- bare TiN(100), (ethylcyclopentadienyl)(pyrrolyl)ruthenium adsorbed on a full inhibitor layer of butanethiol (bound by BuSH → C4H9S* + ½ H2; 5.6 per nm²), 1.78 nm² cell: r2SCAN+rVV10 (remark: its electronic state is in doubt; the reference layer relaxed to a lower form) closest approach of the molecule's N to any inhibitor H atom 2.61 Å, precursor Ru height above the top non-hydrogen atom of the undisturbed layer 4.0 Å, net Bader charge of the adsorbed molecule 0.00 e
- amorphous HfO2 with 6.7 × 10¹⁴ F atoms/cm², reaction Hf(MeCp)2Me(OMe) → Hf(MeCp)2(OMe)* + Me* (Hf(MeCp)2Me(OMe) = methoxo(methyl)bis(methylcyclopentadienyl)hafnium), 1.19 nm² cell: r2SCAN+rVV10 (remark: this method missed its lab check on barriers; a lower path may exist; crowded by its periodic images; one patch of a glass that a learned potential made; the slab has a lower form) activation barrier from the adsorbed state 1.02 eV, E_TS − E(separated reactants) -0.98 eV
- a-SiO2 with a surface OH coverage of 4.1 per nm², reaction O-H* + Mo(MeCp)(CO)2(NO) → O-Mo(CO)2(NO)* + MeCpH (Mo(MeCp)(CO)2(NO) = dicarbonyl(methylcyclopentadienyl)(nitrosyl)molybdenum) at a full inhibitor layer of bis(dimethylamino)dimethylsilane (bound by SiMe2(NMe2)2 + H* → SiC4H12N* + C2H7N; 2.1 per nm²), 1.45 nm² cell, gas at 10 Pa: transition-state theory on HSE06-D3(BJ)//r2SCAN+rVV10 (remark: not checked against measurements; one patch of a glass that a learned potential made; the slab has a lower form; with estimated vibrations) Arrhenius activation energy for product desorption into the gas phase at 250 °C 0.48 eV, common logarithm of k_des in s⁻¹ for the volatile product at 250 °C 13.0
- bare ruthenium(0001), reaction [C3H4F3S]* + Hf(NMe2)4 → NMe2* + [C3H4F3S]Hf(NMe2)3 (Hf(NMe2)4 = tetrakis(dimethylamido)hafnium) at a full inhibitor layer of CF3C2H4SH (bound by CF3C2H4SH → C3H4SF3* + ½ H2; 5.7 per nm²), less one molecule per cell,, 1.57 nm² cell, gas at 10 Pa: transition-state theory on optB88-vdW//r2SCAN+rVV10 (remark: not checked against measurements; a surface atom is drawn up, over an unknown barrier; from a constrained structure, not a true saddle; the reference layer relaxed to a lower form; with estimated vibrations) log10 of the forward rate constant from the adsorbed state (s⁻¹) at 250 °C -40.2
- bare tungsten(110), reaction HfCp2Me2 → Hf(C5H5)2Me* + Me* (HfCp2Me2 = bis(cyclopentadienyl)dimethylhafnium) at a full inhibitor layer of aniline (bound by aniline → C6H6N* + ½ H2; 2.7 per nm²), 1.48 nm² cell: r2SCAN+rVV10 (remark: not checked against measurements; from a constrained structure, not a true saddle; its electronic state is in doubt) E_TS − E(separated reactants) 2.58 eV, activation barrier from the adsorbed state 3.43 eV